[transition-state theory on rev-vdW-DF2//r2SCAN+rVV10 (no better than guessing on published processes)] bare TiN(100) versus amorphous Si3N4 with 4.3 NH2 and 4.3 NH per nm², initial uptake of tricarbonyl(2,3-dimethylbutadiene)ruthenium after the inhibitor butanethiol (100 Pa; a layer with a one-molecule gap in each cell wherever it stays), precursor at 10 Pa (remark: this method missed its lab check on sticking probabilities; first steps on ideal surfaces, not a film's selectivity; one patch of a glass that a learned potential made; the slab has a lower form; this approach missed its lab check on selectivity; uptake on TiN(100) is rough): log₁₀ of the uptake selectivity ratio, TiN(100) over Si₃N₄, at 150 °C = -21.4, log₁₀ of the uptake selectivity ratio, TiN(100) over Si₃N₄, at 250 °C = -17.9, log₁₀ of the uptake selectivity ratio, TiN(100) over Si₃N₄, at 350 °C = -15.5